zinc-blende InSb [F-43m], Gd substituting for In, 1 in 16 by DFT-PBEsol -> cell parameter a 6.555 angstrom, mean dopant-site bond length (CN = 4) 2.982 angstrom, ΔV_atom/V_atom 1.411 %
Pb₄CdTe₅ [C2/m], aluminum-on-lead substitution (Al_Pb) (site 2 of 2), 1 out of 12 by DFT-PBEsol -> cell parameter a 7.727 angstrom, unit-cell parameter b 4.479 angstrom, c-axis lattice parameter 18.34 angstrom, mean dopant-site bond length (CN = 6) 2.911 angstrom, ΔV_atom/V_atom -2.013 %
AgSnSb [P3m1] by r²SCAN+rVV10 -> cell parameter a 4.121 angstrom, c-axis lattice parameter 5.089 angstrom, density 7.728 g cm⁻³, ⟨dNN⟩ 2.890 angstrom, mean bond length at the Ag site for 6-fold coordination 2.895 angstrom
ordered HfTa₁.₅Nb₁.₅C₄ [C2/m], titanium-on-hafnium substitution (Ti_Hf), 1 out of 4 by DFT-r2SCAN -> cell parameter a 11.00 angstrom, unit-cell parameter b 6.348 angstrom, c-axis lattice parameter 6.362 angstrom, mean dopant-site bond length (CN = 6) 2.217 angstrom, ΔV_atom/V_atom -1.119 %
LiLa₂FeO₆ [R-3], selenium-on-iron substitution (Se_Fe), 1 out of 4 by DFT-r2SCAN (remark: not the ground state) -> cell parameter a 5.449 angstrom, c-axis lattice parameter 13.13 angstrom, mean dopant-site bond length (CN = 6) 1.792 angstrom, ΔV_atom/V_atom 0.368 %
MgTe [R3m], phosphorus-on-tellurium substitution (P_Te) (site 3 of 3), 1 out of 12 by DFT-r2SCAN -> cell parameter a 4.520 angstrom, c-axis lattice parameter 33.56 angstrom, mean dopant-site bond length (CN = 4) 2.539 angstrom, ΔV_atom/V_atom -2.412 %
K₂Pb₂Ge₂O₇ [P-3], cesium-on-potassium substitution (Cs_K), 1 out of 6 by DFT-r2SCAN -> cell parameter a 5.822 angstrom, c-axis lattice parameter 7.983 angstrom, mean dopant-site bond length (CN = 6) 3.082 angstrom, ΔV_atom/V_atom 2.167 %
HfSTe [P2₁/m], bromine-on-sulfur substitution (Br_S), 1 out of 8 by r²SCAN+D3(BJ) -> cell parameter a 6.552 angstrom, unit-cell parameter b 3.811 angstrom, c-axis lattice parameter 6.709 angstrom, mean dopant-site bond length (CN = 3) 2.812 angstrom, ΔV_atom/V_atom 0.376 %
TaGe₂ [P3₂12], tungsten-on-tantalum substitution (W_Ta), 1 out of 9 by DFT-r2SCAN -> cell parameter a 4.957 angstrom, c-axis lattice parameter 6.729 angstrom, mean dopant-site bond length (CN = 10) 2.770 angstrom, ΔV_atom/V_atom -0.662 %
W6PtNi [P4/mmm], Fe substituting for Ni, 1 in 4 by DFT-r2SCAN -> cell parameter a 3.952 angstrom, c-axis lattice parameter 7.759 angstrom, mean dopant-site bond length (CN = 12) 2.764 angstrom, ΔV_atom/V_atom 0.378 %
Y₇Pd₂Se₂ [Imm2] by DFT-r2SCAN -> cell parameter a 3.905 angstrom, unit-cell parameter b 15.33 angstrom, c-axis lattice parameter 9.456 angstrom, density 5.827 g cm⁻³, ⟨dNN⟩ 2.925 angstrom, shortest interatomic distance 2.841 angstrom
MgPtPdAu [Pmmm], cadmium-on-magnesium substitution (Cd_Mg), 1 out of 8 by DFT-r2SCAN -> cell parameter a 3.900 angstrom, unit-cell parameter b 4.023 angstrom, c-axis lattice parameter 4.051 angstrom, mean dopant-site bond length (CN = 12) 2.848 angstrom, ΔV_atom/V_atom 0.678 %
SrRh₂Sn₂ [I4/mmm] by DFT-r2SCAN -> cell parameter a 4.439 angstrom, c-axis lattice parameter 11.51 angstrom, density 7.774 g cm⁻³, ⟨dNN⟩ 2.778 angstrom, shortest interatomic distance 2.600 angstrom
GaS [R-3m], rhodium-on-gallium substitution (Rh_Ga), 1 out of 14 by r²SCAN+rVV10 -> cell parameter a 3.609 angstrom, c-axis lattice parameter 22.97 angstrom, mean dopant-site bond length (CN = 4) 2.343 angstrom, ΔV_atom/V_atom -0.071 %
Pt₅Al [Cmmm], nickel-on-platinum substitution (Ni_Pt) (site 1 of 3), 1 out of 30 by DFT-r2SCAN -> cell parameter a 3.897 angstrom, unit-cell parameter b 11.66 angstrom, c-axis lattice parameter 3.913 angstrom, mean dopant-site bond length (CN = 12) 2.687 angstrom, ΔV_atom/V_atom -0.785 %
YSc₄AlN₆ [Pm] by DFT-r2SCAN -> cell parameter a 5.575 angstrom, unit-cell parameter b 3.177 angstrom, c-axis lattice parameter 7.807 angstrom